Computed values

Compound, Symmetry, System, Theory, Remark, Result
amorphous Ta2O5, -, "reaction Ta-O + HCl → Ta-Cl + H-O of one molecule with one Ta-O bond, lowest found in a search over such bonds", rev-vdW-DF2 on r²SCAN+rVV10 geometries, the same calculation in r2SCAN+rVV10 missed its lab check on reaction energies; a learned potential made the glass; the search is unsure in glasses with a metal; the attacked bond doesn't fully break, reaction energy relative to the gas-phase molecule and the pristine glass (negative = exothermic) -0.81 eV
gas-phase oxidative addition NbCp(CO)3 + SiH2Cl2 → NbH(SiHCl2)Cp(CO)3, -, -, ωB97X-D3(BJ), -, separation in the product of the silicon and hydrogen atoms whose bond was cleaved 2.60 Å; residual Si···H Mayer bond order in the product after cleavage of that bond 0.02; r(Nb–Si) for the bond formed in the product 2.58 Å; MBO(Nb–Si) for the new bond in the product 0.90; r(Nb–H) for the bond formed in the product 1.79 Å; MBO(Nb–H) for the new bond in the product 0.77
aqueous W-O scission with HF as the etching species (WO2(OH)-OWO2OH cluster for WO3), -, "pathway with the entering group first bound to the metal, at 1 M etchant with 4 more explicit waters", ωB97M-V/C-PCM//B3LYP-D4, "this method missed its lab check; the change with temperature is unreliable; the metal has fewer neighbors than in many solids, so may react far more easily than its film; the metal may hold too few waters; ωB97M-V's barriers on metals are below measured ones; forms with a further bridge, which can be much lower, were left out", log10 of the per-bond transition state theory rate in s⁻¹ at 80 °C in 1 M etchant 4.3
"one Ni adatom at the A step of Pt(111), the step with a square microfacet", -, -, GGA-PBEsol, -, distance to the nearest Pt atom at the step's foot 2.44 Å; AIM atomic charge at the step's foot 0.38 e; size of the Hirshfeld local spin moment at the step foot 0.85 Bohr magnetons
InGaZnO4 (R3m) with Nb on 4% of the Ga sites (4.9×10²⁰ cm⁻³), -, "crystal with Ga and Zn in separate layers, periodic array of neutral dopants, at the undoped r2SCAN lattice, site symmetry m, no spin-orbit coupling", TASK on r²SCAN geometries, not checked against measurements, mean energy of the third-lowest Nb d level in the conduction band (above the valence band edge) 4.74 eV; bottom of the third-lowest Nb d level in the conduction band (above the valence band edge) 4.61 eV; top of the third-lowest Nb d level in the conduction band (above the valence band edge) 4.93 eV; filling of the third-lowest Nb d level in the conduction band 0.0 %; share on Nb of the third-lowest Nb d level in the conduction band 54 %
Ni2Si, Pnma, "Mn on Si's site, rich limits set by the pure elements or spontaneous vacancies, ignoring other compounds", RPBE on r²SCAN geometries, not checked against measurements, "defect formation energy of dissolved Mn, Ni-rich chemical potentials, bulk Mn reference -0.30 eV; defect formation energy of dissolved Mn, Si-rich chemical potentials, bulk Mn reference 1.24 eV"
amorphous 1:3:2 indium-gallium-zinc oxide, -, "O atom (neighbours Ga at 1.82 Å (which has 4 O), Zn at 1.90 Å (4 O), In at 2.18 Å (5 O); 3.05 Å from the defect) at an O vacancy (charge 0; the missing O was bonded to 2 Ga and 1 Zn; nearest metals Ga at 1.7 Å, Ga at 1.7 Å, Zn at 2.8 Å, Ga at 3.2 Å and Ga at 3.3 Å), smeared by 1 eV, energy axis anchored to the peak position measured for ZnO", r²SCAN with half a core hole, not checked against measurements; a learned potential made the glass, O K-edge σ_abs at peak 1 of 2 0.75 Mb; peak absorption cross section at the oxygen K edge (2nd peak out of 2) 1.20 Mb
bare (10-10) face of beta-Si3N4, -, "B atom (in BCl2; bonded to 2 Cl, and to N of the surface) of reacted BCl3 (split into BCl2 (on N) and Cl (on Si)), adsorbate coverage of 0.76 per nm²", r²SCAN on r²SCAN+rVV10 geometries, other products may be lower, B Bader charge (ground state) 2.12 e
bare (100) face of TiN, -, "surface Ti atom (bonded to 5 N, and to Se of the adsorbate; 0.1 Å below the adsorbate-free surface's top heavy atom) beside intact adsorbed H2Se, adsorbate coverage of 0.86 per nm²", RPBE ΔSCF on r²SCAN+rVV10 geometries, "its lab check passed, but had no case like this", ΔEB(Ti 2p3/2) relative to the substrate line 0.03 eV
a 5-atom Mn cluster on Ta(110), -, unreacted with the surface, r²SCAN+rVV10, this method missed its lab check; its magnetic state differs between methods, E(heaped or upright) − E(flat-lying) 1.31 eV
homogeneous gas-phase protolytic reaction between Al(CH3)Cl2 and HCl producing AlCl3 and CH4, -, -, PBE0-D3(BJ)//ωB97X-D3(BJ), -, ΔrH(298 K) -136.5 kJ mol⁻¹
"hydroxylated α-Al2O3(0001), with 15.3 bridging OH per nm²", -, "reaction O-H* + Al2Me6 → O-Al2Me5* + CH4 (first ligand exchange), 1.37 nm² cell", HSE06-D3(BJ)//r²SCAN+rVV10, r2SCAN+rVV10 missed its lab check on barriers; a lower path may exist, "activation energy Ea measured from the adsorbed state 0.86 eV; energy of the activated complex with the isolated reactants taken as zero -0.39 eV; ΔE‡_rev (adsorbed products → TS) 2.26 eV; largest energy rise from any state to any later state along the reaction coordinate, including product desorption 0.86 eV"